AuCl$_{6}$Cs$_{2}$I in No. 139 by r2SCAN+rVV10 → Cs-site V$_{zz}$ 0.59 ×10²¹ V/m², asymmetry parameter η of the Cs EFG tensor 0.00, Cs NQCC (absolute value) 0.049 MHz, highest Cs NQR frequency 0.011 MHz, I-site V$_{zz}$ -152 ×10²¹ V/m², asymmetry parameter η of the I EFG tensor 0.00
RuCuGa2 in P4/mmm by r2SCAN → resistivity × MFP, worst axis 16.0 ×10⁻¹⁶ Ω m²
In$_{3}$Na$_{3}$O$_{8}$Ru in No. 166 by r2SCAN → formation energy -1.71 eV atom⁻¹
BaAuBi in I41md by HSE06 → calculated band-gap energy (incl. SOC) 0.00 eV